compound & space group & case & method & remark & result & experiment \\
\hline
BaCu2SnSe4 & Ama2 & - & HSE06 & - & calculated minimum direct band gap 1.53 eV & band gap 1.72 eV (orthorhombic) \\
Sc4AsTe3 & P63/mmc & - & r2SCAN+rVV10 & - & surface energy weighted by Wulff facet area fractions 0.96 J m-2; percentage area of the main crystallographic form in the equilibrium habit 46 %; equilibrium morphology flatness 1; equilibrium crystal shape (ECS) elongation 1.21; sphericity (Wulff construction) 0.93; ΔE_f (5 nm particle) -1.278 eV/atom & - \\
B2 GaNi & Pm-3m & (110) slab & the study of adsorption in HSE06 (starting from r2SCAN's structures) & - & adsorption energy E_ads of H at the HSE06 level -0.21 eV; adsorption energy E_ads of N at the HSE06 level 1.36 eV; HSE06 adsorption energy of H relative to that of N -1.57 eV & - \\
8H-SiC & - & (11-20) slab & r²SCAN & - & ionization potential (IP) 5.6 eV & SiC (phase not stated): ionisation energy 6.5 eV (approximate value) \\
In2ZnPbO6 & R3 & - & r²SCAN & - & D_calc 7.91 g/cm³; signed distance to the hull of all other phases (positive above) 32 meV per atom; cohesive energy (E_coh) 4.10 eV/atom & - \\
CdCu2GeSe3S & Cm & - & r²SCAN & - & shear modulus 26 GPa; E 69 GPa & - \\
Gd3Ga5O12 & Ia-3d & interstitial Mg & r²SCAN & with the framework broken & binding energy of a single interstitial Mg atom -2.26 eV & - \\
CoNd2La & Pnma & (021) slab & r²SCAN & - & specific surface energy 0.8 J m-2 & - \\
LiGdCu2Sb2 & P-3m1 & - & r²SCAN & the magnetic order is undecided & largest local moment 7.05 μB; J_s 0.69 T; magnitude of the spin polarisation of the Fermi-level density of states 66 %; energy gain of the FM state over the most stable alternative spin configuration 3 meV per magnetic atom & - \\
VCr2Si6 & C222 & (001) surface & r²SCAN & - & specific surface energy 2.0 J m-2 & - \\
FeCo5Al4 & P4/mmm & - & r²SCAN & - & average volume per atom 11 Å³/atom & - \\
SnAg3Ca4 & R-3m & neutral Ca vacancy & r²SCAN & - & vacancy-induced change in total magnetic moment 0.00 μB & - \\